Computed values

compound; case; functional; remark; result
NH2/NH-terminated β-Si3N4(10-10) (4.5 NH2/nm², 4.5 NH/nm²); "etch step (*N)2Si(OH)2 + H2O(g) + H2O(g) → (*N)Si(OH)3 + *NH + H2O(g) (H2O breaking the Si-N back bond, with a second H2O as the proton's relay; once the site has reacted with 1 H2O), 1.32 nm² cell"; RPBE//r2SCAN+rVV10; not checked against measurements; "ΔE_ads of the co-adsorbed reactant pair (negative if favorable) -0.60 eV; E_rxn (non-interacting products minus non-interacting reactants) 0.36 eV; reaction energy E_rxn (separated reactants to separated products, best of the sites sampled) -0.02 eV; energy of the adsorbed products relative to the separated reactants 0.24 eV"
H-covered Si0.5Ge0.5(100) surface (2×1, 1 H on each dimer atom); "etch step (*Ge)(*Si)Ge(OH)2 + H2O(g) + H2O(g) → (*Ge)Ge(OH)3 + *SiH + H2O(g) (H2O breaking the Ge-Si back bond, with a second H2O as the proton's relay; once the site has reacted with 1 H2O), at the Ge that starts bonded to O at 1.79, O at 1.80, Si at 2.40 and Ge at 2.44 Å, whose 2.40 Å bond breaks, 1.22 nm² cell"; rev-vdW-DF2//r2SCAN+rVV10; "not checked against measurements; one random arrangement of the alloy"; "ΔE_ads of the co-adsorbed reactant pair (negative if favorable) -1.01 eV; E_rxn (non-interacting products minus non-interacting reactants) 0.05 eV; energy of the adsorbed products relative to the separated reactants -0.19 eV; energy required to desorb the volatile reaction product 0.24 eV"
OH-terminated α-cristobalite SiO2(101) with 4.9 OH nm⁻² as single silanols; reaction O-H* + BCl3 + NH3 → O-BCl2* + NH3·HCl (first ligand exchange), 1.63 nm² cell; r2SCAN+rVV10; not checked against measurements; "pre-reaction co-adsorption energy of both molecules, negative if bound -1.40 eV; ΔE (separated reactants → adsorbed products, before desorption) -2.36 eV"
dimerized Ge(100)-(2×1) with one terminal Ge-H bond per dimer atom; "etch step (*Ge)2Ge(OH)2 + H2O(g) + H2O(g) → (*Ge)Ge(OH)3 + *GeH + H2O(g) (H2O breaking the Ge-Ge back bond, with a second H2O as the proton's relay; once the site has reacted with 1 H2O), 1.28 nm² cell"; rev-vdW-DF2//r2SCAN+rVV10; not checked against measurements; "ΔE_ads of the co-adsorbed reactant pair (negative if favorable) -1.01 eV; E_rxn (non-interacting products minus non-interacting reactants) 0.29 eV; energy of the adsorbed products relative to the separated reactants -0.03 eV; energy required to desorb the volatile reaction product 0.32 eV"